r²SCAN predicts that Ti5Ge3O (P63/mcm) has a formation energy per atom of -1.26 eV atom⁻¹.
r²SCAN gives Ag8In2Ga3 (P2/m) a formation energy per atom of 0.03 eV atom⁻¹.
r²SCAN gives Ba2NpO2(PO4)2 (C2/m, monoclinic) a formation energy per atom of -3.04 eV atom⁻¹.
r²SCAN gives GdTaSi (P4/nmm, tetragonal) a formation energy per atom of -0.66 eV atom⁻¹.
r2SCAN+rVV10 predicts that C13H16Ru (P-1, triclinic) has a formation energy per atom of -0.01 eV atom⁻¹.
r²SCAN gives Y3Ag4Sn4 (Immm, orthorhombic) a formation energy per atom of -0.54 eV atom⁻¹.
r²SCAN predicts that SrIr4In2Ge4 (I-42m, tetragonal) has a formation energy per atom of -0.55 eV atom⁻¹.
r²SCAN gives AgCd3PS6 (Cc, monoclinic) a formation energy per atom of -0.57 eV atom⁻¹.
r2SCAN+rVV10 predicts that C2H8NNaO6P2 (P-1) has a formation energy per atom of -1.19 eV atom⁻¹.
r²SCAN gives Ce7Ni3 (P63mc, hexagonal) a formation energy per atom of -0.14 eV atom⁻¹.
r2SCAN+U predicts that Mg14NiMnO16 (Pmmm, orthorhombic) has a formation energy per atom of -2.86 eV atom⁻¹.
r²SCAN gives Y2Ir2Zn (C2/c) a formation energy per atom of -0.82 eV atom⁻¹.
r²SCAN gives La6NiPt2 (P21/c, monoclinic) a formation energy per atom of -0.65 eV atom⁻¹.
r²SCAN gives NiRh2S2 (Ibam) a formation energy per atom of -0.36 eV atom⁻¹.
r²SCAN gives TiVMn2 (P4/mmm, tetragonal) a formation energy per atom of -0.18 eV atom⁻¹.
r2SCAN+rVV10 gives Sr3Te2S (I4/mmm, tetragonal) a formation energy per atom of -2.13 eV atom⁻¹.
r²SCAN gives Au2TiSn (P4/mmm) a formation energy per atom of -0.25 eV atom⁻¹.
r²SCAN gives CsTlTiO3 (Cmcm) a formation energy per atom of -2.35 eV atom⁻¹.
r²SCAN predicts that Mg4NiPd3 (R-3m, rhombohedral) has a formation energy per atom of -0.55 eV atom⁻¹.
r²SCAN predicts that Ca2AuSn (Amm2) has a formation energy per atom of -0.75 eV atom⁻¹.
r2SCAN+U predicts that iron(III) tantalate (FeTaO4) (Pbcn, orthorhombic) has a formation energy per atom of -2.58 eV atom⁻¹.
r2SCAN+rVV10 predicts that vanadium dioxyfluoride (VO2F) (Pnma, orthorhombic) has a formation energy per atom of -2.66 eV atom⁻¹.
r²SCAN predicts that Mg4PdBi (C2/c, monoclinic) has a formation energy per atom of -0.34 eV atom⁻¹.
r²SCAN predicts that CaMo2Ge2C (P4/mmm, tetragonal) has a formation energy per atom of -0.28 eV atom⁻¹.